Computed values

compound  space group  case  theory  computed bandgap energy [eV]
rhombohedral CaLaSn2O6  R32, No. 155  -  PBE  0.00
trigonal Si2C  P3m1, No. 156  -  PBE  0.00
tetragonal HfZrSi2O8  I-4m2, No. 119  +0.8% biaxial strain in the (001) plane  optB88-vdW  4.63
orthorhombic ordered Hf0.25Ti0.75O2  C222, No. 21  -  HSE06  3.83